r2SCAN ΔSCF on r2SCAN+rVV10 geometries run on hydroxylated w-ZnO(0001) with a bridging OH coverage of 5.6 nm⁻², surface Zn atom (bonded to 5 O; 1.1 Å below the adsorbate-free surface's top heavy atom; one of 2 alike) beside intact adsorbed SiMe3(NMe2), areal coverage of 0.92 per square nanometer (remark: its lab check passed, but had no case like this; the slab has an unscreened polarization field; the slab's own field lowers the top's lines by roughly 0.2 eV against the substrate's; its calibration, in a metal, may not carry over; a bond of the surface opens) finished: Zn 2p3/2 binding energy (referenced to the vacuum level of the adsorbate-free surface, calibrated to one measured line) = 1024.26 eV